{"compound": "TiZrSr₂O₆", "space_group": "I4/m", "system": "[001] axis strained uniaxially by +0.5%", "method": "r2SCAN+D3(BJ)-ATM", "mean electronic relative permittivity": 4.845, "long-wavelength refractive index (mean over directions)": 2.201, "birefringence (extraordinary less ordinary index)": 0.011}
{"compound": "Na₂FI", "space_group": "R3̄m", "method": "PBEsol", "mean electronic relative permittivity": 3.038}
{"compound": "SnZnO₃", "space_group": "R3c", "system": "+3% (0001) biaxial strain, out-of-plane dimension fixed", "method": "PBE", "remark": "doubtful", "mean electronic relative permittivity": 5.718, "long-wavelength refractive index (mean over directions)": 2.391}
{"compound": "YTlBr4", "space_group": "Cmmm", "system": "+0.75% uniaxial strain along [001]", "method": "PBEsol", "mean electronic relative permittivity": 3.848}